Simulation summary

- rhombohedral HfLaP2 (R-3m): r²SCAN-L formation enthalpy -1.55 eV atom⁻¹
- triclinic C32H30O8S2 (P-1), external pressure of 0.5 GPa: vdW-DF-cx mh* (harmonic average over directions) 5.385 m_e
- IrO2 (P42/mnm), +2.25% shear strain between [110] and [001]: DFT-HSE06 DOS near EF (about ±0.2 eV) 0.378 states/eV per atom, ΔE vs. the undeformed cell 2.082 meV atom⁻¹, shear stress component 2.839 GPa
- Y5O7 (C2/m), +4.5% uniaxial strain along [010]: MS-PBEl DOS near EF (about ±0.4 eV) 0.165 states/eV per atom